Calculated properties

| compound | symmetry | theory | remark | result | lab value |
|---|---|---|---|---|---|
| B1 gallium nitride | - | optB88-vdW | doubtful: it includes the strain energy of another functional's geometry | formation energy from the elements -0.06 eV per atom | GaN (P63mc): formation enthalpy -37.7 kcal/mol (N2 equilibrium pressure) |
| RuAuZn2 | P4/mmm | MACE-MPA-0 (machine-learned potential) | - | single-crystal elastic constant C44 82.67 GPa; VRH Poisson's ratio 0.321; polycrystalline longitudinal sound velocity 4.263 km s⁻¹; transverse sound velocity v<sub>t</sub> of the polycrystalline aggregate 2.189 km s⁻¹; elastic Debye temperature θ<sub>D</sub> 297.8 K | - |
| Sc<sub>3</sub>Si<sub>2</sub> | No. 127 | DFT (PBEsol) | - | formation energy from the elements -0.79 eV per atom | - |
| TiPt<sub>6</sub>Pd | No. 123 | MACE-MPA-0 (machine-learned potential) | - | lowest ω<sub>opt</sub>(Γ) (< 0 if imaginary) 78.66 cm-1 | - |